DFT results

G0W0@r2SCAN, with spin-orbit coupling where it matters, averaged at 300 K, over all directions predicts that ZrSnS3 (Pnma) has a mean electron mass by G0W0 of 0.757 mₑ.